Crystal & Symmetry & Theory & Calculated band gap [eV] \\
\hline
tetragonal ZnB2S4 & I-4 & HSE06 hybrid DFT & 3.71 \\
trigonal Co2H & P-3m1 & r2SCAN meta-GGA & 0.00 \\